With LAK, we obtain for monoclinic PbTiAlSnO6 (Pm) (remark: doubtful: it includes the strain energy of another functional's geometry) a ΔE_mix vs. Amm2 PbTi2SnO6 and Amm2 PbAl2SnO6 of 79.92 meV/atom.